DFT results

- N adatom on the Ru(0001) surface with an initial CH3 areal density of 5.9 nm⁻², simulation cell of 1.02 nm² in the surface plane: rev-vdW-DF2 net Bader charge on the adsorbate -0.89 e, work function change on adsorption 0.34 eV, highest harmonic wavenumber of the adsorbate 554 cm-1
- CoCp2 adsorbed on hydroxylated monoclinic HfO2(001), with 7.6 bridging OH per nm², non-dissociative adsorption, θ = 0.95 nm⁻²: r2SCAN+rVV10 net Bader charge on the adsorbate 0.03 e, vacuum level shift on adsorption -0.47 eV, magnitude of the adsorbate's Hirshfeld spin moment 0.96 μB
- SiHCl2 adsorbed on Ru/Si-terminated CsCl-type RuSi(110) precovered with 16.5 Ru per nm², 0.97 nm² cell: rev-vdW-DF2 (remark: the surface itself rearranges; the program warned about an electronic state; an adsorbed state may be short-lived) net Bader charge on the adsorbate 0.02 e, work function change on adsorption -0.36 eV, highest harmonic wavenumber of the adsorbate 2121 cm-1
- GaMe3 adsorbed on bare NiO(100), coverage 0.73 per nm², intact: r2SCAN+rVV10 (remark: no Hubbard U) net Bader charge on the adsorbate 0.02 e, vacuum level shift on adsorption 0.02 eV, magnitude of the adsorbate's Hirshfeld spin moment 0.06 μB
- adsorbed atomic Cl on Si-terminated CoSi2(111) precovered with PF3 at 1.8 × 10¹⁴ cm⁻², simulation cell of 1.12 nm² in the surface plane: rev-vdW-DF2 net Bader charge on the adsorbate -0.71 e, work function change on adsorption 0.17 eV, highest harmonic wavenumber of the adsorbate 311 cm-1
- hydrogen atom adsorbed on Al/Co-terminated CoAl (110) at a CO precoverage of 6.6 per nm², simulation cell of 0.91 nm² in the surface plane: rev-vdW-DF2 net Bader charge on the adsorbate -0.44 e, work function change on adsorption 0.01 eV, highest harmonic wavenumber of the adsorbate 1633 cm-1
- Ni(cyclo[CCHCHCHCH])(NO) adsorbed on Al-terminated Ni2Al3(10-11): rev-vdW-DF2 (remark: some starts fell apart, so it may be short-lived) net Bader charge on the adsorbate -3.47 e, work function change on adsorption (one adsorbate per 1.21 nm²) 0.21 eV, highest harmonic wavenumber of the adsorbate 3148 cm-1
- SiH4 on the Si-terminated PtSi(011) surface (axes b < a < c) with a precoverage of 5.1 F per nm², simulation cell of 1.58 nm² in the surface plane: rev-vdW-DF2 (remark: it may split as it lands) net Bader charge on the adsorbate 0.12 e, work function change on adsorption -0.34 eV, highest harmonic wavenumber of the adsorbate 2217 cm-1
- Cu(CF2C(O)CHC(CF3)O)(hfac) adsorbed on Al/Cu-terminated η2-CuAl(001) (axes b < c < a), hfac: hexafluoroacetylacetonate: rev-vdW-DF2 (remark: some starts fell apart, so it may be short-lived) net Bader charge on the adsorbate -3.16 e, work function change on adsorption (one adsorbate per 1.48 nm²) 0.87 eV, highest harmonic wavenumber of the adsorbate 3135 cm-1
- CH3CH(CH3)OH adsorbed on PF3-precovered Mo(110) with 3.6 PF3 per nm², simulation cell of 1.12 nm² in the surface plane: rev-vdW-DF2 net Bader charge on the adsorbate 0.06 e, work function change on adsorption -0.56 eV, highest harmonic wavenumber of the adsorbate 3451 cm-1
- CH3CH(CH3)OH on Cl/Ir(111) at an Cl precoverage of 7.8 atoms/nm², simulation cell of 1.03 nm² in the surface plane: rev-vdW-DF2 (remark: the layer rearranges into a higher form than its reference, and a lower one may exist; the search may have missed a lower arrangement of the layer) net Bader charge on the adsorbate 0.12 e, work function change on adsorption -0.76 eV, highest harmonic wavenumber of the adsorbate 3083 cm-1
- Zr(CH3C(CH2)CH3)Cp2Cl adsorbed on Al-terminated D023-ZrAl3(110): rev-vdW-DF2 net Bader charge on the adsorbate -0.84 e, work function change on adsorption (one adsorbate per 2.45 nm²) -0.56 eV, highest harmonic wavenumber of the adsorbate 3183 cm-1
- SiH2(NEt2)2 adsorbed on bare β-Si3N4(0001), non-dissociative adsorption, θ = 0.67 nm⁻²: r2SCAN+rVV10 (remark: partly dissociated, with a bond stretched by over 18%; the surface is metastable, as it has a lower form; at best metastable, as a reacted form is lower in r2SCAN+rVV10) net Bader charge on the adsorbate 0.02 e, vacuum level shift on adsorption -1.23 eV
- ZnEt2 adsorbed on GaAs(100)-(2×2), ending in As-S pairs, coverage 0.78 per nm², intact: r2SCAN+rVV10 (remark: at best metastable, as a reacted form is lower in r2SCAN+rVV10) net Bader charge on the adsorbate -0.01 e, vacuum level shift on adsorption -0.19 eV
- acetylacetone (enol) adsorbed on InP(100)-(2×2), ending in P dimers with one H each, non-dissociative adsorption, θ = 0.72 nm⁻²: r2SCAN+rVV10 net Bader charge on the adsorbate -0.05 e, vacuum level shift on adsorption -0.81 eV
- CoCp2 adsorbed on Si0.5Ge0.5(100), with OH on each dimer's Si and H on its Ge, on alternate sides of the row, non-dissociative adsorption, θ = 0.82 nm⁻²: r2SCAN+rVV10 (remark: one random arrangement of the alloy) net Bader charge on the adsorbate 0.05 e, vacuum level shift on adsorption -0.36 eV, magnitude of the adsorbate's Hirshfeld spin moment 0.98 μB
- H/NiSi2(111) (adatom, Si-terminated surface, preadsorbed Cl at 7.8 nm⁻²), simulation cell of 1.15 nm² in the surface plane: rev-vdW-DF2 net Bader charge on the adsorbate -0.35 e, work function change on adsorption -0.03 eV, highest harmonic wavenumber of the adsorbate 1747 cm-1
- Al(CH3)Cl adsorbate on Al/Cu-terminated θ-phase CuAl2(101): rev-vdW-DF2 net Bader charge on the adsorbate 0.12 e, work function change on adsorption (one adsorbate per 1.41 nm²) -0.09 eV, highest harmonic wavenumber of the adsorbate 3018 cm-1
- adsorbed SiCl4 on the Ni-terminated δ-phase Ni2Si(100) slab (lattice parameters b < a < c) with a preadsorbed Si coverage of 13.4 nm⁻², simulation cell of 1.05 nm² in the surface plane: rev-vdW-DF2 net Bader charge on the adsorbate -0.05 e, work function change on adsorption -0.12 eV, highest harmonic wavenumber of the adsorbate 596 cm-1
- SiH3 adsorbed on Si-terminated NbSi2(10-12) precovered with 6.5 Br per nm², simulation cell of 1.53 nm² in the surface plane: rev-vdW-DF2 (remark: the surface itself rearranges) net Bader charge on the adsorbate -0.30 e, work function change on adsorption 0.13 eV, highest harmonic wavenumber of the adsorbate 2126 cm-1
- PH3 adsorbate on Cl-modified α-cristobalite SiO2(101) (Cl: 4.9 nm⁻²), non-dissociative adsorption, θ = 0.61 nm⁻²: r2SCAN+rVV10 net Bader charge on the adsorbate 0.01 e, vacuum level shift on adsorption -0.09 eV
- SiMe3(NMe2) adsorbed on bare ZrN(100), coverage 0.73 per nm², intact: r2SCAN+rVV10 net Bader charge on the adsorbate -0.15 e, work function change on adsorption -0.52 eV
- atomic Al adsorbed on Al/Ir-terminated IrAl(110) precovered with 9.8 Al per nm², simulation cell of 1.02 nm² in the surface plane: rev-vdW-DF2 (remark: the search may have missed a lower arrangement of the layer) net Bader charge on the adsorbate -0.05 e, work function change on adsorption 0.12 eV, highest harmonic wavenumber of the adsorbate 253 cm-1
- SiH3N(CH3)2 at Si-terminated MoSi2(112) (tetragonal polymorph) precovered by 8.1 CO per nm², simulation cell of 1.24 nm² in the surface plane: rev-vdW-DF2 (remark: the surface itself rearranges; the layer rearranges into a lower form than its reference; the layer has a lower arrangement that the search missed; may include a further rebuilding of the surface) net Bader charge on the adsorbate 0.14 e, work function change on adsorption -0.28 eV, highest harmonic wavenumber of the adsorbate 3021 cm-1